First-principles data

Compound & System & Functional & Remark & ω_harm [1/cm] \\
\hline
Q³ α-cristobalite SiO2(101) surface (4.9 SiOH nm⁻²) & band of the bend of OH bonded to Si (mixed with the Si-O stretch of OH bonded to Si; motion of the slab's own bonds; the lower in wavenumber of 2 such; one mode per cell) at the reacting site before the step O-SiMe3* + Si2Cl6 → O-Si(SiCl3)Cl2* + SiMe3Cl (earlier: SiMe3(NMe2) binds at O-H and loses NMe2 as HNMe2; SiCl3 = trichlorosilyl), 1.6 nm² cell & r2SCAN+rVV10 & such values missed their lab check in r2SCAN+rVV10 & 885 \\